Computed values

We ran PBEsol on r2SCAN+rVV10 geometries on a freestanding (001)-oriented tetragonal Hf₀.₅Zr₀.₅O₂ (P42/nmc) thin film with a thickness of 2 cation layers (indices defined for lattice constants 3.6, 3.6, 5.2 Å, hafnium and zirconium occupying alternate planes, double-sided adsorption with 2 H₂O per side in a 26 Å² cell) (remark: not checked against measurements; it may have no barrier to the lower form; sensitive to the arrangement of H; only metastable) and found that its unsigned vacuum potential jump ΔV_vac between opposite faces is 0.47 eV.
We ran LDA on r2SCAN+rVV10 geometries on an antipolar Pbca HfO₂ (210) slab in vacuum (8 cation layers) (H₂O adsorbed on both surfaces at 3 per 73 Å² each, indexed to lattice parameters 10.0, 5.2 and 5.0 Å) (remark: not checked against measurements; sensitive to the arrangement of H) and found that its unsigned vacuum potential jump ΔV_vac between opposite faces is 0.01 eV.